According to r²SCAN, an O atom (bonded to 1 In, 1 Ga and 1 Zn; 3.22 Å from the defect) at interstitial H (charge +1; as a hydroxyl; nearest metals In at 2.6 Å, In at 2.6 Å, In at 2.8 Å, Ga at 3.3 Å and In at 3.3 Å) in amorphous-phase InGaZnO4 (remark: such values missed their lab check; a learned potential made the glass) has a nuclear quadrupole coupling constant C_Q of ¹⁷O of 4.41 MHz and an EFG asymmetry parameter η of 0.42.